Q: What does RPBE//rev-vdW-DF2 give for H<sub>2</sub>_ad → 2 H_ad on Mo(111)?
A: The forward activation barrier from the adsorbed reactant is 0.10 eV and the transition-state level on the energy profile, with the gas-phase reactant as zero is 0.07 eV.

Q: What does RPBE//rev-vdW-DF2 give for the bond scission of adsorbed CH<sub>3</sub>C(C)C(CH<sub>3</sub>)CO that gives CH<sub>2</sub>C(C)C(CH<sub>3</sub>)CO* and H* on ruthenium (10-15)?
A: The forward activation barrier from the adsorbed reactant is 0.24 eV.

Q: What does optB88-vdW//rev-vdW-DF2 give for SiFN(CH<sub>3</sub>)<sub>2</sub>* dissociation to SiN(CH<sub>3</sub>)<sub>2</sub>* + F* over the hexagonal MoSi<sub>2</sub>(10-11) surface with Si termination (remark: the same calculation in rev-vdW-DF2 missed its lab check)?
A: The forward activation barrier from the adsorbed reactant is 0.81 eV.

Task: estimate the optB88-vdW//rev-vdW-DF2 result for SiH<sub>2</sub>OC(CH<sub>3</sub>)(CHC(CH<sub>3</sub>)(O))* → SiHOC(CH<sub>3</sub>)(CHC(CH<sub>3</sub>)(O))* + H* on Ir(211) (remark: the same calculation in rev-vdW-DF2 missed its lab check; a pose with a barely broken bond is lower; the saddle is mainly another motion than the bond's breaking).
Answer: forward activation barrier from the adsorbed reactant 0.25 eV

Task: estimate the RPBE//rev-vdW-DF2 result for the reaction CH4* → CH3* + H* on Rh(111) (remark: the reactant is unbound in this method, so this means little).
Answer: forward activation barrier from the adsorbed reactant 0.92 eV

Task: estimate the optB88-vdW//rev-vdW-DF2 result for breakdown of Al(CH<sub>3</sub>)<sub>2</sub> already adsorbed on copper (111) into Al(CH<sub>3</sub>)* and CH<sub>3</sub>* (remark: the same calculation in rev-vdW-DF2 missed its lab check).
Answer: forward activation barrier from the adsorbed reactant 0.59 eV

Q: What does optB88-vdW//rev-vdW-DF2 give for the reaction cyclo[CH(SiCl2)CHCHCHCH]* → cyclo[CH(SiCl)CHCHCHCH]* + Cl* on Ni-terminated δ-Ni2Si(100) (axes b < a < c) (remark: the same calculation in rev-vdW-DF2 missed its lab check)?
A: The forward activation barrier from the adsorbed reactant is 0.27 eV.

Q: What does r2SCAN+rVV10//rev-vdW-DF2 give for the CH<sub>2</sub>NH* → CH<sub>2</sub>* + NH* reaction on silicon-terminated MnP-type RhSi(011) (axes b < a < c) (remark: the same calculation in rev-vdW-DF2 missed its lab check)?
A: The forward activation barrier from the adsorbed reactant is 1.63 eV and the transition-state level on the energy profile, with the gas-phase reactant as zero is -0.06 eV.

Task: estimate the RPBE//rev-vdW-DF2 result for cleavage of hydrogen from surface-bound CH<sub>3</sub>C(CH<sub>2</sub>)N, with CH<sub>3</sub>C(CH)N and H both staying adsorbed, on Mo<sub>3</sub>Si(110) terminated by silicon.
Answer: forward activation barrier from the adsorbed reactant 0.98 eV

Q: What does optB88-vdW//rev-vdW-DF2 give for the reaction Si(CH3)3(N(CH3)2)* → Si(CH3)2(N(CH3)2)* + CH3* on W(110) (remark: the same calculation in rev-vdW-DF2 missed its lab check)?
A: The forward activation barrier from the adsorbed reactant is 0.72 eV and the transition-state level on the energy profile, with the gas-phase reactant as zero is -0.45 eV.

Task: estimate the optB88-vdW//rev-vdW-DF2 result for the elementary step AlH<sub>3</sub>(N(CH<sub>3</sub>)<sub>3</sub>)* → AlH<sub>3</sub>* + N(CH<sub>3</sub>)<sub>3</sub>* over the Al/Co-terminated CoAl(110) slab (remark: the same calculation in rev-vdW-DF2 missed its lab check; it probably has a faster way to split).
Answer: forward activation barrier from the adsorbed reactant 0.76 eV and transition-state level on the energy profile, with the gas-phase reactant as zero -2.53 eV

Q: What does RPBE//rev-vdW-DF2 give for decomposition of adsorbed Ti(NH<sub>2</sub>)F<sub>4</sub> to adsorbed TiF<sub>4</sub> and adsorbed NH<sub>2</sub> on N/Ti-terminated TiN(100)?
A: The forward activation barrier from the adsorbed reactant is 1.23 eV.